Calculated properties

transition-state theory on r2SCAN+rVV10 predicts that the reaction Si-O + H2O → Si-OH + H-O of one molecule with one Si-O bond in amorphous CaMgSi2O6 (at one 1.91 Å bond picked for a low product, with the attacked Si bonded to 5 O, and the leaving O to 2 Si and 1 Mg at angles of 93° and 138° to the bond) (remark: not checked against measurements; a learned potential made the glass; other bonds change too; the highest of 2 saddles; includes the molecule's move from another atom, where it may react more easily; no tunnelling or back reaction) has a log10 of the prefactor in s⁻¹ (including the zero-point term, 25 °C) of 14.2, a log10 of the prefactor in s⁻¹ (including the zero-point term, 400 °C) of 13.6 and a log10 of the prefactor in s⁻¹ (including the zero-point term, 900 °C) of 13.4.
transition-state theory on r2SCAN+rVV10 gives the reaction Si-O + HBr → Si-Br + H-O of one molecule with one Si-O bond in OSG (SiCOH) with one methyl group per Si atom (modeled as Si22C22O33H66) (at one 1.63 Å bond picked as typical, with the attacked Si bonded to 3 O and 1 C, and the leaving O to 2 Si at an angle of 133° to the bond) (remark: not checked against measurements; the glass is a bond-switching model; rough, as the saddle's unstable mode wasn't resolved; no tunnelling or back reaction) a log10 of the prefactor in s⁻¹ (including the zero-point term, 900 °C) of 11.3.
transition-state theory on r2SCAN+rVV10 gives the reaction Si-O + NH3 → Si-NH2 + H-O of one molecule with one Si-O bond in OH-containing amorphous SiO2 (OH/Si molar ratio 1/6, cell composition Si36O75H6) (at one 1.63 Å bond picked for a low transition state, with the attacked Si bonded to 4 O, and the leaving O to 2 Si at an angle of 138° to the bond) (remark: not checked against measurements; the glass is a bond-switching model; rough, as the saddle's unstable mode wasn't resolved; no tunnelling or back reaction) a log10 of the prefactor in s⁻¹ (including the zero-point term, 900 °C) of 12.5.
transition-state theory on r2SCAN+rVV10 gives the reaction B-O + HF → B-F + H-O of one molecule with one B-O bond in boron-doped amorphous silica (4 B per 15 Si, Si30B8O72 supercell) (at one 1.37 Å bond picked for a low transition state, with the attacked B bonded to 3 O, and the leaving O to 1 B and 1 Si at an angle of 124° to the bond) (remark: not checked against measurements; the glass is a bond-switching model; no tunnelling or back reaction) a log10 of the prefactor in s⁻¹ (including the zero-point term, 900 °C) of 12.5.
transition-state theory on r2SCAN+rVV10 predicts that the reaction Si-O + HF → Si-F + H-O of one molecule with one Si-O bond in p-OSG (SiCOH) with 2 CH3 per 3 Si (cell composition Si27C18O45H54) (at one 1.62 Å bond picked for a low transition state, with the attacked Si bonded to 3 O and 1 C, and the leaving O to 2 Si at an angle of 136° to the bond) (remark: not checked against measurements; the glass is a bond-switching model; the highest of 2 saddles; no tunnelling or back reaction) has a log10 of the prefactor in s⁻¹ (including the zero-point term, 25 °C) of 12.8, a log10 of the rate constant in s⁻¹ (once the molecule is beside the bond, 400 °C) of 4.0, a log10 of the rate per bond in s⁻¹ (in equilibrium with the gas at 1 bar, 400 °C) of 0.7, a log10 of the prefactor in s⁻¹ (including the zero-point term, 400 °C) of 12.3, a log10 of the rate constant in s⁻¹ (once the molecule is beside the bond, 900 °C) of 7.4 and a log10 of the rate per bond in s⁻¹ (in equilibrium with the gas at 1 bar, 900 °C) of 2.7.
transition-state theory on r2SCAN+rVV10 predicts that the reaction Y-O + H2O → Y-OH + H-O of one molecule with one Y-O bond in Y2Si2O7 glass (at one 2.31 Å bond picked as typical, with the attacked Y bonded to 7 O, and the leaving O to 1 Si and 2 Y at angles of 87° and 127° to the bond) (remark: not checked against measurements; a learned potential made the glass; other bonds change too; the highest of 2 saddles; the H passes by way of another atom; includes the molecule's move from another atom, where it may react more easily; rough, as the saddle's unstable mode wasn't resolved; the attacked bond doesn't fully break; no tunnelling or back reaction) has a log10 of the prefactor in s⁻¹ (including the zero-point term, 25 °C) of 13.0, a log10 of the prefactor in s⁻¹ (including the zero-point term, 400 °C) of 13.0 and a log10 of the prefactor in s⁻¹ (including the zero-point term, 900 °C) of 13.1.
transition-state theory on r2SCAN+rVV10 predicts that the reaction Si-O + HF → Si-F + H-O of one molecule with one Si-O bond in fluorosilicate glass (SiOF) with 7% F (modelled as Si36F8O68) (at one 1.62 Å bond picked for a low transition state, with the attacked Si bonded to 1 F and 3 O, and the leaving O to 2 Si at an angle of 122° to the bond) (remark: not checked against measurements; the glass is a bond-switching model; the attacked bond doesn't fully break; no tunnelling or back reaction) has a log10 of the prefactor in s⁻¹ (including the zero-point term, 900 °C) of 12.5.
transition-state theory on r2SCAN+rVV10 gives the reaction Si-H + H2O → Si-OH + H2 of one molecule with one Si-H bond in a-SiC:H with 42 at.% H (modeled as Si40C44H60) (at one 1.49 Å bond picked for a low product, with the attacked Si bonded to 1 H and 3 C, and the leaving H to 1 Si) (remark: not checked against measurements; the glass is a bond-switching model; no tunnelling or back reaction) a log10 of the prefactor in s⁻¹ (including the zero-point term, 25 °C) of 13.9, a log10 of the rate constant in s⁻¹ (once the molecule is beside the bond, 400 °C) of -1.5, a log10 of the rate per bond in s⁻¹ (in equilibrium with the gas at 1 bar, 400 °C) of -5.5, a log10 of the prefactor in s⁻¹ (including the zero-point term, 400 °C) of 12.9, a log10 of the rate constant in s⁻¹ (once the molecule is beside the bond, 900 °C) of 4.3 and a log10 of the rate per bond in s⁻¹ (in equilibrium with the gas at 1 bar, 900 °C) of -0.6.
transition-state theory on r2SCAN+rVV10 predicts that the reaction P-O + H2 → P-H + H-O of one molecule with one P-O bond in PSG with a 1:8 P:Si atomic ratio (modeled as Si32P4O74) (at one 1.57 Å bond picked as typical, with the attacked P bonded to 4 O, and the leaving O to 1 P and 1 Si at an angle of 153° to the bond) (remark: not checked against measurements; the glass is a bond-switching model; the highest of 2 saddles; the H passes by way of another atom; a higher saddle may lie on the way; no tunnelling or back reaction) has a log10 of the prefactor in s⁻¹ (including the zero-point term, 900 °C) of 10.3.
transition-state theory on r2SCAN+rVV10 predicts that the reaction Si-Si + H2O → Si-OH + H-Si of one molecule with one Si-Si bond in a-SiOₓ (x = 1.75, Si40O70 model) (at one 2.32 Å bond picked for a low transition state and as typical, with the attacked Si bonded to 3 O and 1 Si, and the leaving Si to 3 O and 1 Si at angles of 103°, 111° and 119° to the bond) (remark: not checked against measurements; the glass is a bond-switching model; other bonds change too; no tunnelling or back reaction) has a log10 of the prefactor in s⁻¹ (including the zero-point term, 900 °C) of 12.0.
transition-state theory on r2SCAN+rVV10 predicts that the reaction B-O + H2O → B-OH + H-O of one molecule with one B-O bond in borophosphosilicate glass with a 3:2:14 molar ratio of boron to phosphorus to silicon (model composition Si28B6P4O75) (at one 1.36 Å bond picked for a low transition state, with the attacked B bonded to 3 O, and the leaving O to 1 B and 1 Si at an angle of 160° to the bond) (remark: not checked against measurements; the glass is a bond-switching model; no tunnelling or back reaction) has a log10 of the prefactor in s⁻¹ (including the zero-point term, 900 °C) of 13.4.
transition-state theory on r2SCAN+rVV10 gives the reaction Si-H + H2S → Si-SH + H2 of one molecule with one Si-H bond in hydrogenated a-SiCN containing 39 atom % H (Si36N22C28H54 supercell) (at one 1.5 Å bond picked for a low transition state, with the attacked Si bonded to 2 H, 1 N and 1 C, and the leaving H to 1 Si) (remark: not checked against measurements; the glass is a bond-switching model; no tunnelling or back reaction) a log10 of the prefactor in s⁻¹ (including the zero-point term, 900 °C) of 11.5.